Calculated properties

| Compound | Symmetry | System | Functional | Remark | Result |
|---|---|---|---|---|---|
| delafossite AgTaN2 | R-3m | +2% biaxial strain in the (0001) plane, other dimensions held | MACE-MPA-0 (machine-learned potential) | - | strain energy 13.08 meV per atom; average in-plane stress (σxx + σyy)/2 (tensile > 0) 7.063 GPa |
| CuPt-ordered InGaSb2 | R3m | +2% biaxial strain in the (0001) plane | DFT (LDA) | - | strain energy 7.539 meV per atom; average in-plane stress (σxx + σyy)/2 (tensile > 0) 1.900 GPa |
| monoclinic Sc5In2N7 | C2/m | -1.6% biaxial strain in the (010) plane | DFT-PBEsol | - | strain energy 8.762 meV per atom; average in-plane stress (σxx + σyy)/2 (tensile > 0) -7.567 GPa |
| In2GaAlO6 | Cm | -3.6% biaxial strain in the (100) plane | DFT (r2SCAN) | - | strain energy 21.41 meV per atom; average in-plane stress (σxx + σyy)/2 (tensile > 0) -8.318 GPa |
| RbLaZr2O6 | Amm2 | +1.6% biaxial strain in the (001) plane | PET-MAD-S 1.6 (machine-learned potential) | - | strain energy 6.916 meV per atom; average in-plane stress (σxx + σyy)/2 (tensile > 0) 4.725 GPa |
| α-AlPO4 | - | -1.6% biaxial strain in the (11-20) plane | MACE-MPA-0 (machine-learned potential) | - | strain energy 1.597 meV per atom; average in-plane stress (σxx + σyy)/2 (tensile > 0) -1.157 GPa |
| tetragonal ordered Hg0.75Zn0.25Te | P-4m2 | -1.2% biaxial strain in the (001) plane | PET-OMAD-S (machine-learned potential) | - | strain energy 1.209 meV per atom; average in-plane stress (σxx + σyy)/2 (tensile > 0) -0.477 GPa |
| Re3Fe3Pt2 | Amm2 | -4.5% uniaxial strain along [001] | PET-OMat-S (machine-learned potential) | - | strain energy 27.71 meV per atom; longitudinal stress in uniaxial tension (+) or compression (−) -15.00 GPa |
| rhombohedral ordered Ge0.75Si0.25 | R-3m | +3% biaxial strain in the (0001) plane, other dimensions held | SevenNet-0 (machine-learned potential) | - | strain energy 15.11 meV per atom; average in-plane stress (σxx + σyy)/2 (tensile > 0) 3.294 GPa |
| hexagonal Zr5CuPb3 | P6_3/mcm | -0.5% biaxial strain in the (0001) plane | EAM (force field) | doubtful: it relaxed to a cell whose proportions differ from the given one's by over 8% | strain energy 0.305 meV per atom; average in-plane stress (σxx + σyy)/2 (tensile > 0) -0.381 GPa |
| tetragonal SnPbSeTe | P4/mmm | +3% uniaxial strain along [001], other dimensions held | DFT-PBEsol | - | strain energy 9.758 meV per atom; longitudinal stress in uniaxial tension (+) or compression (−) 3.292 GPa |
| t-LaVO4 | - | +2% biaxial strain in the (100) plane, other dimensions held | DFT-PBE | - | strain energy 10.14 meV per atom; average in-plane stress (σxx + σyy)/2 (tensile > 0) 5.164 GPa |